Task: estimate the LC-ωPBE-D3(BJ)/SMD//B3LYP-D4 result for the H2O2 + SiCl(SiH3)3 reaction yielding HCl + Si(OOH)(SiH3)3 in water (undissociated species, c = 1 mol/L, pure H2O as implicit solvent only) (remark: checked against only a few measurements).
Answer: Gibbs free energy of reaction at 25 °C 40.0 kJ/mol

Q: What does ωB97M-V/C-PCM//B3LYP-D4 give for the aqueous reaction H3PO4 + Zn(OH)(OGa(OH)2(H2O))(H2O)2 → Zn(OH)(OP(O)(OH)2)(H2O)2 + Ga(OH)3(H2O) (undissociated molecules at 1 mol/L in pure water, no explicit solvent) (remark: checked against only a few measurements)?
A: The Gibbs free energy of reaction at 25 °C is 27.5 kJ/mol.

Task: estimate the ωB97M-V/C-PCM//B3LYP-D4 result for the reaction H3PO4 + SiF2(OH)(OSiH3) → SiF2(OH)(OP(O)(OH)2) + SiH3(OH) in aqueous solution (undissociated species, c = 1 mol/L, pure H2O as implicit solvent only) (remark: checked against only a few measurements).
Answer: Gibbs free energy of reaction at 25 °C 24.6 kJ/mol

Q: What does r2SCAN-D4/SMD//B3LYP-D4 give for the H3PO4 + SiH2(OSiH3)2 reaction yielding P(O)(OH)2(OSiH2OSiH3) + SiH3(OH) in water (undissociated species, c = 1 mol/L, pure H2O as implicit solvent only) (remark: checked against only a few measurements)?
A: The Gibbs free energy of reaction at 25 °C is 12.2 kJ/mol.

Q: What does LC-ωPBE-D3(BJ)/SMD//B3LYP-D4 give for the Si(NH2)3(NHCH3) + H2O reaction yielding CH3(NH2) + Si(OH)(NH2)3 in water (undissociated species, c = 1 mol/L, pure H2O as implicit solvent only) (remark: checked against only a few measurements)?
A: The Gibbs free energy of reaction at 25 °C is -53.8 kJ/mol.

Q: What does ωB97M-V/SMD//B3LYP-D4 give for the Si(CH3)(OSiH3)3 + NH2OH reaction yielding CH4 + Si(ONH2)(OSiH3)3 in water (undissociated species, c = 1 mol/L, pure H2O as implicit solvent only) (remark: checked against only a few measurements)?
A: The Gibbs free energy of reaction at 25 °C is -83.4 kJ/mol and the ΔE_rxn (electronic) is -90.2 kJ/mol.

Task: estimate the r2SCAN-D4/SMD//B3LYP-D4 result for the step [SiH2(BH3)(SiH2OH)]⁻ + H2O → [SiH3(BH3)]⁻ + SiH2(OH)2 in aqueous medium (undissociated species, c = 1 mol/L, pure H2O as implicit solvent only) (remark: checked against only a few measurements).
Answer: Gibbs free energy of reaction at 25 °C -106.9 kJ/mol

Q: What does ωB97M-V/C-PCM//B3LYP-D4 give for the aqueous reaction CH3C(O)OOH + GeH2(GeH3)2 → CH3COOH + GeH(OH)(GeH3)2 (undissociated molecules at 1 mol/L in pure water, no explicit solvent) (remark: checked against only a few measurements)?
A: The Gibbs free energy of reaction at 25 °C is -343.9 kJ/mol.

Task: estimate the ωB97M-V/C-PCM//B3LYP-D4 result for the aqueous reaction Si(CH3)(OCH3)2(CH2OC(O)(C(CH3)(=CH2))) + H2O → Si(OH)(CH3)(OCH3)(CH2OC(O)(C(CH3)(=CH2))) + CH3OH (undissociated species, c = 1 mol/L, pure H2O as implicit solvent only) (remark: checked against only a few measurements).
Answer: Gibbs free energy of reaction at 25 °C -12.4 kJ/mol

Q: What does ωB97M-V/C-PCM//B3LYP-D4 give for the aqueous conversion of H3PO4 and Si(OH)(OSiH3)3 into H2O and Si(OSiH3)3(OP(O)(OH)2) (undissociated species, c = 1 mol/L, pure H2O as implicit solvent only) (remark: checked against only a few measurements)?
A: The Gibbs free energy of reaction at 25 °C is 10.8 kJ/mol.

Q: What does DLPNO-CCSD(T)/CBS//B3LYP-D4 plus ωB97M-V/SMD solvation give for the reaction HCl + Ga(OH)2(OGaF2(H2O))(H2O) → GaF2Cl(H2O) + Ga(OH)3(H2O) in water (undissociated species, c = 1 mol/L, pure H2O as implicit solvent only) (remark: checked against only a few measurements)?
A: The Gibbs free energy of reaction at 25 °C is -24.3 kJ/mol.

Task: estimate the LC-ωPBE-D3(BJ)/SMD//B3LYP-D4 result for the reaction H2O + Zn(OH)(OGa(OH)2(H2O))(H2O)2 → Ga(OH)3(H2O) + Zn(OH)2(H2O)2 in water (undissociated species, c = 1 mol/L, pure H2O as implicit solvent only) (remark: checked against only a few measurements).
Answer: Gibbs free energy of reaction at 25 °C 67.1 kJ/mol